compound  symmetry  case  functional  remark  result
ZrHfS<sub>4</sub>  P-3m1, #164  +1.5% biaxial strain in the (0001) plane  PBE+D3(BJ)  -  energy relative to the unstrained cell 4.700 meV/atom; mean in-plane stress, positive in tension 2.353 GPa
B2 ZnTi  -  +1.6% biaxial strain in the (001) plane  WC  -  energy relative to the unstrained cell 2.232 meV/atom; mean in-plane stress, positive in tension 1.400 GPa
Ge<sub>3</sub>Si  P6<sub>3</sub>mc, #186  -2.4% biaxial strain in the (0001) plane, other dimensions held  GGA-PBEsol  -  energy relative to the unstrained cell 16.84 meV/atom; mean in-plane stress, positive in tension -5.318 GPa
GeSi<sub>3</sub>O<sub>8</sub>  Pmmm, #47  -1.5% uniaxial strain along [001], other dimensions held  rigid-ion Morse (force field)  -  energy relative to the unstrained cell 3.257 meV/atom; uniaxial stress, positive in tension -8.291 GPa
BiLiO<sub>2</sub>  P4mm, #99  +4.5% biaxial strain in the (100) plane  r2SCAN+D4  doubtful: the cell's symmetry or starting geometry may have kept it from a lower structure  energy relative to the unstrained cell 1.254 meV/atom; mean in-plane stress, positive in tension 0.501 GPa
NaO<sub>4</sub>I  I4<sub>1</sub>/a, #88  +2.4% uniaxial strain along [110]  DFT-LDA  -  energy relative to the unstrained cell 1.235 meV/atom; uniaxial stress, positive in tension 1.181 GPa
CoFeB<sub>2</sub>  Pmn2<sub>1</sub>, #31  +3% uniaxial strain along [010], other dimensions held  CHGNet 0.3.0 (machine-learned potential)  -  energy relative to the unstrained cell 6.229 meV/atom; uniaxial stress, positive in tension 7.948 GPa
Ge<sub>5</sub>Si<sub>3</sub>  P3m1, #156  -0.8% uniaxial strain along [11-20]  Tersoff (force field)  -  energy relative to the unstrained cell 0.620 meV/atom; uniaxial stress, positive in tension -1.146 GPa
AlGa<sub>3</sub>N<sub>4</sub>  R-3m, #166  +0.75% biaxial strain in the (0001) plane  GGA-PBE  -  energy relative to the unstrained cell 1.505 meV/atom; mean in-plane stress, positive in tension 4.164 GPa
Pb<sub>3</sub>Ga  P6<sub>3</sub>/mmc, #194  +3% biaxial strain in the (0001) plane, other dimensions held  MACE-MPA-0 (machine-learned potential)  -  energy relative to the unstrained cell 12.52 meV/atom; mean in-plane stress, positive in tension 2.122 GPa
PbSnGe<sub>2</sub>  Pmn2<sub>1</sub>, #31  -3% biaxial strain in the (001) plane, other dimensions held  r²SCAN  doubtful  energy relative to the unstrained cell 21.26 meV/atom
In2AlAs2Sb  Imm2  -3% uniaxial strain along [001]  GGA-PBEsol  -  energy relative to the unstrained cell 3.628 meV/atom; uniaxial stress, positive in tension -1.326 GPa
Nb4VC2N3  P-6m2  -2.25% uniaxial strain along [11-20], other dimensions held  PET-MAD-S 1.6 (machine-learned potential)  -  energy relative to the unstrained cell 8.540 meV/atom; uniaxial stress, positive in tension -11.69 GPa
ZnHgSeTe  P3m1, #156  +1.5% biaxial strain in the (11-20) plane  PET-OMat-S (machine-learned potential)  -  energy relative to the unstrained cell 3.132 meV/atom; mean in-plane stress, positive in tension 1.098 GPa
cubic TiSrO<sub>3</sub>  -  +1.6% biaxial strain in the (001) plane, other dimensions held  PET-OMAD-S (machine-learned potential)  -  energy relative to the unstrained cell 7.594 meV/atom; mean in-plane stress, positive in tension 6.217 GPa
WZrN<sub>2</sub>  P-6, #174  -3% biaxial strain in the (0001) plane  PET-OMat-S (machine-learned potential)  -  energy relative to the unstrained cell 39.09 meV/atom; mean in-plane stress, positive in tension -17.81 GPa